Computed values

* an adatom of O on free-standing monolayer TiS3: r²SCAN+rVV10 + SOC (remark: the same atoms are lower as another defect; such values missed their lab check) (+1/0) CTL above the VBM -0.08 eV, (+1/0) CTL below the CBM 0.60 eV, position of the +1/0 defect transition level relative to E_vac -5.66 eV
* amorphous In-Ga oxide (In:Ga = 3:1), O atom (neighbours Ga at 1.85 Å (which has 4 O), In at 2.12 Å (4 O), In at 2.17 Å (6 O)), defect-free, quenched sample 2: LAK ΔSCF on r²SCAN geometries (remark: not checked against measurements; a learned potential made the glass) EB(O 1s) − ⟨EB(O 1s, defect-free film)⟩ 0.36 eV